Calculated properties

With DFT (LDA), we obtain for WSiC2 in P-4m2, No. 115 a calculated bandgap of 0.00 eV.

Calculations on rhombohedral KNbO3 in R3m, No. 160 (uniaxial strain ∥ [0001]: +2%, transverse dimensions constant) with DFT-PBE yield a calculated bandgap of 2.61 eV.

Experimentally, InSb (ZnS type, F-43m) has a band gap of 0.17 eV (298 K). Calculations on wurtzite InSb with r2SCANh yield a calculated bandgap of 0.16 eV.

Calculations on a two-dimensional structure of SnTe5 with optB86b-vdW yield a calculated bandgap of 0.00 eV.

With HSE06@PBE, we obtain for InGaAlP3 in P3m1, No. 156 ((10-10)-plane biaxial strain: +1%) a calculated bandgap of 1.87 eV.

When unstrained CrSi2 (C40 hexagonal, P6222) is measured, the band gap is 0.35 eV (indirect). With DFT-PBEsol, we obtain for C40 CrSi2 ((0001)-plane biaxial strain: -0.75%) a calculated bandgap of 0.36 eV.

As measured, unstrained InAs (sphalerite, F-43m) has a band gap of 0.36 eV (at Γ). Calculations on zinc-blende InAs in F-43m (-3% biaxial strain in the (001) plane, other dimensions held) with DFT-HSE06 yield a calculated bandgap of 0.75 eV.

Calculations on Sn2Si3Ge5 in Imm2, No. 44 (-1.5% axial strain in the [010] direction) with DFT-PBEsol yield a calculated bandgap of 0.18 eV.

Calculations on Al3PN2 in Cmc21 with HSE06@PBE yield a calculated bandgap of 3.46 eV.

With GW (G0W0@PBE), we obtain for WMoS3Te in P3m1 (+2.25% shear strain between [1-100] and [0001]) a calculated bandgap of 0.94 eV.

Calculations on a two-dimensional structure of CrCl3 (in-plane strain: +2%, biaxial) with DFT-PBEsol yield a calculated bandgap of 1.61 eV.

With DFT-PBE, we obtain for GeF2 in P2_12_12_1, No. 19 a calculated bandgap of 4.09 eV.

Calculations on AlBN2 in P3m1 (-1% biaxial strain in the (0001) plane) with DFT-PBEsol yield a calculated bandgap of 3.88 eV.

Calculations on SnSi3Ge4 in P-43m, No. 215 with B3PW91 yield a calculated bandgap of 1.47 eV.

With DFT-PBEsol, we obtain for MnFe2Pd4Ni5 in P4mm, No. 99 ((110)-plane biaxial strain: -3.6%) a calculated bandgap of 0.00 eV.

With DFT-PBE, we obtain for a sheet of Re2Se3S (on the lattice of Ta2Se3S) a calculated bandgap of 0.00 eV.

Calculations on Rb2LiLuCl6 in R-3m, No. 166 (lattice parameters set to Cs2LiLuCl6 values) with DFT-HSE06 yield a calculated bandgap of 6.52 eV.

In the lab, CoPt (phase not stated) shows a band gap of 0 eV (metallic, no gap). Calculations on fct CoPt with vdW-DF-C09 yield a calculated bandgap of 0.00 eV.

Calculations on LaTaO4 in P4/mmm, No. 123 (lattice parameters set to LuTaO4 values) with DFT-HSE06 yield a calculated bandgap of 2.92 eV.

With PW91, we obtain for HgPSe2 in R-3m, No. 166 (at p = 1 GPa) a calculated bandgap of 0.00 eV.

Calculations on GaAlN2 in P-6m2, No. 187 with WC yield a calculated bandgap of 1.84 eV.

Calculations on Pb3Sb in Pm, No. 6 with DFT (LDA) yield a calculated bandgap of 0.00 eV.

Calculations on K2SeO in P6_3mc, No. 186 with TPSS yield a calculated bandgap of 1.21 eV.

Calculations on TaMoS4 in P-6m2, No. 187 ((0001)-plane biaxial strain: +3%) with rVV10 yield a calculated bandgap of 0.00 eV.